DFT results

Compound	System	Method	Remark	Result
SiMe2(NMe2)2 adsorbed on bare RuAl(110)	molecular adsorbate, areal density 1.00 nm⁻²	vdW-DF2	the same calculation in r2SCAN+rVV10 missed its lab check	adsorption energy, negative when adsorption is favourable -0.70 eV
amorphous In-Ga-Zn oxide (In:Ga:Zn = 2:2:1)	O atom (bonded to 3 In; 2.03 Å from the defect) at interstitial H (charge +1; as a hydroxyl; nearest metals Zn at 2.4 Å, Zn at 2.6 Å, In at 2.7 Å, In at 2.7 Å and In at 2.8 Å)	LAK on r2SCAN geometries	such values missed their lab check; a learned potential made the glass	oxygen-17 quadrupolar coupling C_Q 2.81 MHz
atomic chlorine on the bare Pd(111) surface	surface coverage 0.95 /nm²	r2SCAN+rVV10	-	substrate deformation energy E_def,sub 0.11 eV; E_int between the deformed adsorbate and surface -3.56 eV; E_ads,nl (nonlocal dispersion part of the adsorption energy) -0.20 eV; change in vibrational zero-point energy (ZPE) due to adsorption 0.03 eV; ω_max of the adsorbate (harmonic) 253 cm-1
Al(Me-amd) adsorbed on Ni(111)	Me-amd: N,N'-dimethylacetamidinate	r2SCAN+rVV10//rev-vdW-DF2	the same calculation in rev-vdW-DF2 missed its lab check	reaction energy to form it from solid aluminum and gaseous CH4, NH3 and H2 2.37 eV
amorphous InGaZnO4 cooled from the melt at 3 K/ps	O atom (of a hydroxyl; neighbours Zn at 2.02 Å (which has 4 O), In at 2.17 Å (5 O), In at 2.32 Å (5 O); H at 0.990 Å; 0.99 Å from the defect) at interstitial H (charge -1; as a hydroxyl; nearest metals In at 2.5 Å, Zn at 2.6 Å, In at 2.6 Å, Ga at 2.8 Å and Zn at 2.8 Å)	LAK ΔSCF on r2SCAN geometries	a learned potential made the glass; it may ionize in a larger cell; metals trap two of the electrons, and in HSE06 such forms are almost never as stable as charge +1; without the cell's charged background, about 0.2 eV higher per unit of positive charge	O 1s binding energy relative to the average for oxygen in the defect-free film 1.85 eV
CH2N(ads) → CH2(ads) + N(ads) on Al-terminated Al3Ta(110)	-	rev-vdW-DF2	not checked against measurements	energy change of the surface reaction, each species adsorbed on its own -0.11 eV
beta-tungsten monoboride	-	PBEsol + Boltzmann transport	the same calculation in r2SCAN missed its lab check	electron-phonon resistivity at 373 K along [100] 21.0 μΩ·cm; ρph along the b axis at 373 K 16.1 μΩ·cm; phonon-limited electrical resistivity along c at 373 K 15.2 μΩ·cm; phonon-limited electrical resistivity at 373 K, averaged over directions 17.1 μΩ·cm
Si–H bond scission by OH⁻(aq) in the SiGe model cluster Si(GeH3)(OH)2–H	3 additional explicit water molecules, 1 M etchant, associative mechanism	ωB97M-V/C-PCM//B3LYP-D4	this method missed its lab check	ΔGRC relative to isolated reactants (T = 25 °C) -15.1 kJ mol⁻¹; Gibbs free energy of the first transition state (Si-O bond formation) relative to the separated reactants at 25 °C 26.7 kJ mol⁻¹; Gibbs free energy of the intermediate (adduct) relative to the separated reactants at 25 °C -7.3 kJ mol⁻¹; ΔG_TS2 (Si-H breaking + H transfer, T = 25 °C, relative to the free reactants) 26.9 kJ mol⁻¹; G(product complex) − G(separated reactants) at 25 °C -105.5 kJ mol⁻¹